Simulation summary

| formula | space group | functional | result |
|---|---|---|---|
| Ga3Ge | P4/mmm | r2SCAN | electron occupation of the 4p subshell per germanium atom 2.3; barycentre of the filled part of the Ge 4p band referenced to the Fermi energy -3.81 eV |
| Mg5Sc7 | Cm | r2SCAN | electron occupation of the 3d subshell per scandium atom 2.0; barycentre of the filled part of the Sc 3d band referenced to the Fermi energy -0.88 eV |
| IrI2Cl | C2/m | r2SCAN+rVV10 | electron occupation of the 5d subshell per iridium atom 7.7; occupied Ir 5d band center relative to the valence band maximum -2.54 eV; electron occupation of the 5p subshell per iodine atom 5.0; occupied I 5p band center relative to the valence band maximum -2.94 eV; electron occupation of the 3p subshell per chlorine atom 5.3; occupied Cl 3p band center relative to the valence band maximum -4.08 eV |
| Co4ScGe2 | P42/mnm | r2SCAN | electron occupation of the 4p subshell per germanium atom 3.3; barycentre of the filled part of the Ge 4p band referenced to the Fermi energy -3.91 eV |
| Zn3PtBa2Ge4 | P-4m2 | r2SCAN | electron occupation of the 4s subshell per germanium atom 1.7; barycentre of the filled part of the Ge 4s band referenced to the Fermi energy -8.34 eV; electron occupation of the 4p subshell per germanium atom 3.5; barycentre of the filled part of the Ge 4p band referenced to the Fermi energy -2.71 eV |
| PtAg3 | P-6m2 | r2SCAN | electron occupation of the 5d subshell per platinum atom 9.1; barycentre of the filled part of the Pt 5d band referenced to the Fermi energy -2.73 eV; electron occupation of the 4d subshell per silver atom 9.9; barycentre of the filled part of the Ag 4d band referenced to the Fermi energy -4.79 eV |
| Tl2Ge2S5 | C2/c | r2SCAN+rVV10 | electron occupation of the 6s subshell per thallium atom 1.9; occupied Tl 6s band center relative to the valence band maximum -3.77 eV; electron occupation of the 6p subshell per thallium atom 0.9; electron occupation of the 4s subshell per germanium atom 1.2; occupied Ge 4s band center relative to the valence band maximum -10.28 eV; electron occupation of the 4p subshell per germanium atom 2.2 |
| Pb3O2Br2 | Pnma | r2SCAN+rVV10 | electron occupation of the 4p subshell per bromine atom 5.4; occupied Br 4p band center relative to the valence band maximum -1.82 eV |